We ran r2SCAN+rVV10//rev-vdW-DF2 on dissociation of adsorbed CH3CC into adsorbed CH2CC and an adsorbed H atom on Si-terminated MnP-type RhSi(011) (axes b < a < c) (remark: not checked against measurements) and found that its ΔEr (each adsorbed species calculated separately) is 0.73 eV.
When the reaction SiMe3(NMe2) → SiMe3* + NMe2* (SiMe3(NMe2) = (dimethylamino)trimethylsilane) on bare Ru(0001) (1.01 nm² cell) is calculated with RPBE//r2SCAN+rVV10 (remark: not checked against measurements), the ΔE_rxn (separated reactants → adsorbed products, surface annealed) is 0.42 eV.
We ran ωB97M-V//r2SCAN+rVV10 on the etch step (*Si)2GeF2 + F2(g) → (*Si)GeF3 + *SiF (F2 breaking the Ge-Si back bond; once the site has reacted with 1 F2; Ge in place of the reacting Si atom) on mono-F-terminated Si(100)-(2×1) (one F bonded to each dimer atom) (1.18 nm² cell) (remark: not checked against measurements) and found that its E_rxn at the lowest-energy site found, separated reactants → product is -6.95 eV.
When the reaction Si-N + H2O → Si-OH + H-N of one molecule with one Si-N bond in amorphous SiOCN with 11% H (modelled as Si40O40N18C10H14) (at one 1.72 Å bond picked as typical, with the attacked Si bonded to 2 O and 2 N, and the leaving N to 3 Si at angles of 122° and 127° to the bond) is calculated with rev-vdW-DF2 on r2SCAN+rVV10 geometries (remark: the same calculation in r2SCAN+rVV10 missed its lab check on reaction energies; the glass is a bond-switching model; the attacked bond doesn't fully break), the reaction energy ΔE referenced to the isolated molecule and the bare glass, negative if favorable is 0.97 eV.
We ran r2SCAN+rVV10 on the reaction Si-H + CH3OH → Si-OCH3 + H2 of one molecule with one Si-H bond in a-SiN:H with 20 at.% H (Si44N62H26 model) (at one 1.47 Å bond picked as typical, with the attacked Si bonded to H at 1.47, N at 1.70, N at 1.73 and N at 1.78 Å, and the leaving H to 1 Si) (remark: this method missed its lab check on reaction energies; the glass is a bond-switching model) and found that its ΔEr (free gas + empty glass → reacted glass + free gaseous byproduct, < 0 if favorable) is -0.71 eV.
We ran r2SCAN+rVV10//rev-vdW-DF2 on the surface reaction CH3N(CH2)CHC(CH2)O(a) → CH3NCHC(CH2)O(a) + CH2(a) over Ni-terminated Ni2Si(100) (δ phase, axes b < a < c) (remark: not checked against measurements) and found that its ΔEr (each adsorbed species calculated separately) is -0.27 eV.
We ran RPBE//rev-vdW-DF2 on the reaction CH3CH2I* → CH3CHI* + H* on Cu(111) (remark: not checked against measurements) and found that its ΔEr (each adsorbed species calculated separately) is 0.98 eV.
When the reaction Al(acac)* → Al* + acac* on Ir(111) (acac: acetylacetonate) is calculated with RPBE//rev-vdW-DF2 (remark: this method puts whole depositions too far uphill), the ΔEr (each adsorbed species calculated separately) is 2.43 eV.
When the reaction CH2NH* → CHNH* + H* on Si-terminated NiSi2(111) is calculated with RPBE//rev-vdW-DF2 (remark: not checked against measurements), the ΔEr (each adsorbed species calculated separately) is 0.52 eV.
When the reaction SiH3N(CH3)2* → SiH2N(CH3)2* + H* on Si-terminated C49-TiSi2(021) (axes a < c < b) is calculated with r2SCAN+rVV10//rev-vdW-DF2 (remark: not checked against measurements; the surface itself rearranges), the ΔEr (each adsorbed species calculated separately) is -0.48 eV.
When the etch step *GaCl + *N + HF(g) + HF(g) → *GaCl-F + *N-H + HF(g) (HF splitting its H-F bond over GaCl and N, with a second HF as the proton's relay) on GaN(0001), with three Cl for every four top Ga atoms (at a site where one N atom starts bonded to Ga at 1.93, Ga at 1.94, Ga at 1.95, Ga at 1.98 Å, 1.05 nm² cell) is calculated with RPBE//r2SCAN+rVV10 (remark: not checked against measurements; other bonds change too; the polar slab has an unscreened field; the product isn't quite the equation's), the energy of reaction between the separated reactants and the separated products is 1.51 eV and the ΔE from separated reactants to adsorbed products, prior to desorption is 1.89 eV.
We ran r2SCAN+rVV10//rev-vdW-DF2 on the reaction RuCl2(CO)3* + SiI3* → RuCl(CO)3* + SiClI3* on Ru/Si-terminated CsCl-type RuSi(110) (remark: this method puts whole depositions too far uphill) and found that its ΔEr (each adsorbed species calculated separately) is 1.06 eV.